Computed values

crystal	symmetry	system	functional	remark	result	observed
Au2In3Sn	R-3m, #166	Cd at the Au position (next to 5 In and 3 Sn), with 25% cadmium	DFT (LDA)	-	near-Fermi-level density of states (DOS, window half-width ≈ 0.4 eV) 0.361 states/eV per atom	-
In2AlGaTe4	P3m1, #156	-	PBE+D3(BJ)	-	hole eff. mass (directional harmonic avg.) 0.175 m_0; modulus of rigidity (Hill average) 15.67 GPa; Young's modulus (Voigt–Reuss–Hill average) 38.94 GPa; maximum phonon frequency at Γ (simulation cell) 373.9 cm^-1; mixing enthalpy with respect to P-6m2 InGaTe2 and P-6m2 InAlTe2 -3.661 meV/atom; Poisson's ratio ν_H in the Hill approximation 0.243	-
HfZrGe2O8	P422, #89	-	DFT (LDA)	doubtful	effective mass of electrons 1.20 m_0	-
VIr3	I4/mmm, #139	neutral Ir vacancy (site 1 of 2), 32-atom host supercell, Ir-rich regime	DFT-PBEsol	-	defect formation enthalpy ΔH_f 3.24 eV	-
ordered Hf0.75Ti0.25N	Pm-3m, #221	neutral Hf vacancy, supercell size: 32 atoms, reference: pure elements	SevenNet-l3i5 (machine-learned potential)	-	defect formation enthalpy ΔH_f 2.70 eV	-
Sr2TiRuO6	P4/mmm, #123	N at the O position (next to 2 Ru), with 16.7% nitrogen	AM05	-	near-Fermi-level density of states (DOS, window half-width ≈ 0.4 eV) 0.282 states/eV per atom	-
Mg6ZnO7	R-3m, #166	N at the O position (site 2 of 4), with 4.76% nitrogen	DFT-PBEsol	-	net spin magnetisation per cell 0.995 μB; largest local spin magnetic moment μ_spin 0.471 μB	-
MoS2	-	neutral S vacancy in a sheet, under -2.4% of biaxial strain in its plane, 36-atom cell	DFT-PBE	-	calculated max. energy gap near E_F 1.248 eV; calculated highest occupied to lowest unoccupied eigenvalue gap 1.248 eV	-
Nb2MoReS8	Pmm2, #25	-	r2SCAN+rVV10	doubtful	near-Fermi-level density of states (DOS, window half-width ≈ 0.4 eV) 0.228 states/eV per atom	-
Hf2ZrS4Te2	C2/m, #12	isolated sheet, 1-layer slab	DFT-r2SCAN	-	EA 5.03 eV	-
α-quartz SiO2	P3121	(0001) surface, 9.2 Å film	PBE+D3	-	ionization potential 8.48 eV	SiO2 (amorphous): ionisation energy 9.4 eV
fluorite-type cobalt disilicide	Fm-3m, #225	(110) surface plane, film thickness 5.6 Å	DFT-r2SCAN	-	calculated electronic band gap 0.00 eV	-
1T-SnSSe	-	isolated sheet, 1-layer slab	DFT-r2SCAN	doubtful	ionization potential 6.58 eV	-
rutile titanium dioxide	-	(110) surface plane, film thickness 13.0 Å	DFT-PBEsol	-	EA 5.32 eV	TiO2 (rutile, P42/mnm): electron affinity 4 eV
ordered Hf0.75Zr0.25N	Imm2, #44	Bi at the Hf position (site 2 of 2), with 16.7% bismuth	r2SCAN+rVV10	-	near-Fermi-level density of states (DOS, window half-width ≈ 0.4 eV) 0.259 states/eV per atom	-
HfSiC2	R3m, #160	In at the Si position, with 14.3% indium	DFT-PBE	-	cell parameter a 3.359 Å; c lattice constant 16.78 Å; average nearest-neighbor distance at the 4-coordinate dopant site 2.317 Å; change in average atomic volume 2.884 %	-
La2OSe2	Pnma, #62	-	DFT-PBEsol	-	atomic volume 24.5 Å3/atom	-
Ga3V3N8	Pm, #6	neutral H interstitial, supercell size: 28 atoms, reference: pure elements	revTPSS	doubtful: it includes the strain energy of another functional's geometry	defect formation enthalpy ΔH_f -0.60 eV	-
SnSi2Ge3	Imm2, #44	-	DFT-PBEsol	-	cell parameter a 4.043 Å; unit-cell parameter b 12.12 Å; c lattice constant 5.725 Å; crystal density 4.652 g/cm³; average nearest-neighbour interatomic distance 2.429 Å; d_min (non-H atoms only) 2.394 Å	-
molybdomenite (lead selenite)	-	-	DFT (LDA)	-	formation energy per atom -1.29 eV atom⁻¹	formation enthalpy -127.3 kcal/mol, or -1.104 eV/atom (298 K)
ordered InSb0.75P0.25	P-43m, #215	Zn at the In position, with 6.25% zinc	DFT-PBE	-	cell parameter a 6.434 Å; average nearest-neighbor distance at the 4-coordinate dopant site 2.626 Å; change in average atomic volume -1.734 %	-
YBiTe3	R3m, #160	isolated sheet, 2-layer slab	SevenNet-0+D3(BJ) (machine-learned potential)	-	cleavage energy 0.40 J m-2	-
yttrium orthoaluminate	R-3c, #167	-	AM05	-	formation energy per atom -3.46 eV atom⁻¹	YAlO3 (perovskite, Pnma): formation enthalpy -1813.4 kJ/mol, or -3.7589 eV/atom (298 K)
layered α-lithium aluminate	-	(11-20) surface plane, film thickness 8.5 Å	DFT-r2SCAN	-	EA 1.95 eV	-